Computed values

1. tetragonal intermetallic MgAu2Al in P4/mmm: r²SCAN principal EFG component V_zz at the Mg site -0.42 ×10²¹ V/m², quadrupole asymmetry parameter for magnesium 0.00, unsigned quadrupole coupling constant (QCC) of Mg 2.03 MHz, position of the highest-frequency peak in the magnesium NQR spectrum 0.610 MHz, principal EFG component V_zz at the Al site 0.90 ×10²¹ V/m², quadrupole asymmetry parameter for aluminum 0.00
2. orthorhombic intermetallic Ba2MgAg in Cmcm: r²SCAN principal EFG component V_zz at the Ba site 4.04 ×10²¹ V/m², quadrupole asymmetry parameter for barium 0.96, unsigned quadrupole coupling constant (QCC) of Ba 23.0 MHz, position of the highest-frequency peak in the barium NQR spectrum 13.2 MHz, principal EFG component V_zz at the Mg site 0.54 ×10²¹ V/m², quadrupole asymmetry parameter for magnesium 0.59
3. triclinic Cs2Th(SH)2S2 in P-1: r²SCAN+rVV10 principal EFG component V_zz at the Cs site 5.77 ×10²¹ V/m², quadrupole asymmetry parameter for cesium 0.25, unsigned quadrupole coupling constant (QCC) of Cs 0.479 MHz, position of the highest-frequency peak in the cesium NQR spectrum 0.102 MHz, principal EFG component V_zz at the Th site -22.7 ×10²¹ V/m², quadrupole asymmetry parameter for thorium 0.70
4. cubic AlTi4Se4S4 in F-43m: r²SCAN principal EFG component V_zz at the Al site 0.00 ×10²¹ V/m², principal EFG component V_zz at the Ti site 1.77 ×10²¹ V/m², quadrupole asymmetry parameter for titanium 0.00, unsigned quadrupole coupling constant (QCC) of Ti 10.6 MHz, position of the highest-frequency peak in the titanium NQR spectrum 2.26 MHz, principal EFG component V_zz at the Se site 10.5 ×10²¹ V/m²
5. monoclinic Y2GaSi (yttrium gallium silicide) in P21/m: r²SCAN principal EFG component V_zz at the Ga site -4.96 ×10²¹ V/m², quadrupole asymmetry parameter for gallium 0.86, unsigned quadrupole coupling constant (QCC) of Ga 20.5 MHz, position of the highest-frequency peak in the gallium NQR spectrum 11.5 MHz, principal EFG component V_zz at the Si site -1.70 ×10²¹ V/m², quadrupole asymmetry parameter for silicon 0.44
6. monoclinic SrMnTi(PO4)3 in Cc: r²SCAN+U principal EFG component V_zz at the Sr site -13.0 ×10²¹ V/m², quadrupole asymmetry parameter for strontium 0.08, unsigned quadrupole coupling constant (QCC) of Sr 96.1 MHz, position of the highest-frequency peak in the strontium NQR spectrum 16.0 MHz, principal EFG component V_zz at the Mn site -5.56 ×10²¹ V/m², quadrupole asymmetry parameter for manganese 0.45
7. orthorhombic Sn3Sb (tin antimonide) in C222: r²SCAN+rVV10 principal EFG component V_zz at the Sb site 8.48 ×10²¹ V/m², quadrupole asymmetry parameter for antimony 0.13, unsigned quadrupole coupling constant (QCC) of Sb 111 MHz, position of the highest-frequency peak in the antimony NQR spectrum 33.3 MHz
8. K2TlInCl6 in R3: r²SCAN+rVV10 principal EFG component V_zz at the Tl site 3.35 ×10²¹ V/m², quadrupole asymmetry parameter for thallium 0.00, principal EFG component V_zz at the In site 0.36 ×10²¹ V/m², quadrupole asymmetry parameter for indium 0.00, unsigned quadrupole coupling constant (QCC) of In 6.80 MHz, position of the highest-frequency peak in the indium NQR spectrum 1.13 MHz